DFT results

HSE06 predicts that AgCuCdSnSeS3 (P1) has a cell volume per atom of 23.9 Å³ per atom. PBEsol predicts that ordered W1.5Mo1.5Pt (P-4m2) has a D(E) averaged from about 0.2 eV below to about 0.2 eV above E_F of 0.796 states/eV per atom, a G_H of 130.4 GPa, a polycrystalline Young's modulus (Hill) of 342.3 GPa, an elastic stiffness c11 of 404.1 GPa, an elastic stiffness c12 of 251.4 GPa and an elastic stiffness c13 of 257.1 GPa.